Calculated properties

Hg4CdS5 (P3m1), (11-20) surface
functional: r²SCAN
remark: on (11−20), next to Hg and S
activation barrier E$_a$ for dissociative adsorption of H$_2$(g) calculated with the r2SCAN functional: 1.17 eV
r2SCAN energy of H$_2$ fragments coadsorbed on neighboring sites: 0.40 eV
E$_{TS}$(H$_2$ dissociation, r²SCAN): 1.17 eV

Co$_4$Al$_5$Si(20-1) surface (No. 12)
functional: r²SCAN
remark: on (20−1), nearest to Co
activation barrier E$_a$ for dissociative adsorption of H$_2$(g) calculated with the r2SCAN functional: 0.02 eV
r2SCAN energy of H$_2$ fragments coadsorbed on neighboring sites: -1.14 eV
E$_{TS}$(H$_2$ dissociation, r²SCAN): 0.02 eV

Mg$_4$Cu(001) surface (No. 12)
functional: r²SCAN
remark: on (001), next to Mg
activation barrier E$_a$ for dissociative adsorption of H$_2$(g) calculated with the r2SCAN functional: 0.888 eV
E$_{TS}$(H$_2$ dissociation, r²SCAN): 0.89 eV
r2SCAN energy of H$_2$ fragments coadsorbed on neighboring sites: -0.19 eV

D022 hafnium trialuminide(112) surface
functional: r²SCAN
remark: on (112), with the saddle 0.27 eV below the gas
activation barrier E$_a$ for dissociative adsorption of H$_2$(g) calculated with the r2SCAN functional: 0 eV